Calculations on the (110) facet of Ni₃Cu in P4/mmm, No. 123 (7.0-Å-thick slab) with vdW-DF-cx yield a magnetic moment per atom of 0.44 μ_B/atom.

Calculations on Hf3PtS8 in P2/m with LDA yield a directionally averaged hole effective mass (harmonic mean) of 0.612 m₀.

With r²SCAN+SOC, we obtain for the (100) facet of Tl₂ZnF₄ in I4/mmm, No. 139 (6.2-Å-thick slab) a specific surface energy of 0.39 J m-2.

With r²SCAN, we obtain for substitutional Te on the Cl site in a sheet of HfS₂Cl₂ (1/12 substitution) an ionisation energy of 6.25 eV.

Calculations on the (100) surface of MnNi2Cu in I4/mmm (3.6 Å film) with PBEsol yield a D(E) averaged from about 0.2 eV below to about 0.2 eV above E_F of 1.015 states/eV per atom, a spin polarisation near the Fermi level of -25.11 % and a largest atomic spin magnetic moment of 3.737 μB.

Calculations on the (010) surface of Ca4AuAgN2 in Amm2 (5.3 Å film) with PBEsol yield a specific surface energy of 1.23 J m-2.

Calculations on a neutral Ca vacancy in CaAu₂ in Imma, No. 74 (24-site supercell, μ_Ca at the Ca-rich limit) with HSE06 (remark: doubtful: it includes the strain energy of another functional's geometry) yield a defect formation enthalpy ΔH_f of 3.12 eV.

Calculations on the (110) facet of MnP-type PtGe (9.4-Å-thick slab) with r²SCAN+SOC yield a workfunction of 4.79 eV.